compound; symmetry; theory; remark; formation energy [eV per atom]
In2MgP2; P63/mmc; MACE-MPA-0 (machine-learned potential); -; -0.30
Y3Ca3As2PS3; Cm; r2SCAN+rVV10; -; -2.12
SrBa3N2FBr; Pm; hybrid DFT (HSE06); -; -1.58
TaLi3O4; I-43m; hybrid DFT (HSE06); -; -2.58
LuNiIn; P-62m; optPBE-vdW; doubtful: it includes the strain energy of another functional's geometry; -0.48
Nb5Sn; Cmmm; DFT (r2SCAN); -; -0.13
CuLaSrS3; Cmcm; WC; doubtful: it includes the strain energy of another functional's geometry; -1.82
Ge2PtS2Te2; C2/m; DFT (r2SCAN); doubtful: it includes the strain energy of another functional's geometry; -0.30
SrAuP; I41md; MACE-MPA-0 (machine-learned potential); -; -0.88
Sn2Pb3STe4; R3m; vdW-DF2; doubtful: it includes the strain energy of another functional's geometry; -0.38
Ga2Al2Mn3YO12; C2/m; r2SCAN+rVV10; not the ground state; -2.68
Al3InP2Sb2; R3m; PBEsol+D3; doubtful: it includes the strain energy of another functional's geometry; -0.22
Pt2MgSrSi2; P-3m1; PET-OMAD-S (machine-learned potential); -; -0.86
AuAgO2; P21/m; DFT (LDA); doubtful: it includes the strain energy of another functional's geometry; -0.21
IrRu2W; Cmcm; MACE-MPA-0 (machine-learned potential); -; -0.23
Ir4In2CaGe4; I-42m; vdW-DF3-opt1; doubtful: it includes the strain energy of another functional's geometry; -0.46
CaSrBa2Se4; P2/m; DFT (PBEsol); -; -2.04
Al3Fe2Ru; P4/mmm; DFT (PBEsol); -; -0.43
TiSe2; Fd-3m; DFT (PBEsol); -; -1.11
TaTi8; I4/mmm; optPBE-vdW; doubtful: it includes the strain energy of another functional's geometry; 0.07
HfTiIr2Ni4Ge4; I4mm; DFT (PBEsol); -; -0.41
ScRh2Si2; I4/mmm; PET-OMAD-S (machine-learned potential); -; -1.09
SnWNbS6; Cm; vdW-DF3-opt2; doubtful: it includes the strain energy of another functional's geometry; -0.74
Ga3Al3P2As4; Pmm2; DFT (LDA); doubtful: it includes the strain energy of another functional's geometry; -0.42
PbSbO2I; P21/m; AM05; -; -1.12
Au3RbSe2; P-3m1; vdW-DF; -; -0.43
InK3F4; R3m; SCAN; doubtful: it includes the strain energy of another functional's geometry; -2.65
Ti2ZrTe4; C2/m; PET-MAD-S 1.6 (machine-learned potential); -; -0.92
BiLa4Mg4Sb3O2; Amm2; DFT (PBEsol); -; -1.37
SnOsNbLi; F-43m; DFT (r2SCAN); -; -0.37
MnRb2I6; Fm-3m; DFT (r2SCAN); -; -1.19
NbW2S3Te2Se; Cm; r2SCAN+D3(BJ)-ATM; -; -0.72